Computed values

We ran r2SCAN on FeRh7 (space group Fm-3m) and found that its mean Bader basin volume (Fe) is 9.9 Å³ and its mean Bader basin volume (Rh) is 14.1 Å³.
We ran r²SCAN+rVV10 on monoclinic Y$_{4}$SbTeSe$_{2}$ (space group P2/m) and found that its mean Bader basin volume (Y) is 16.6 Å³, its mean Bader basin volume (Sb) is 40.2 Å³, its mean Bader basin volume (Te) is 39.6 Å³ and its mean Bader basin volume (Se) is 32.4 Å³.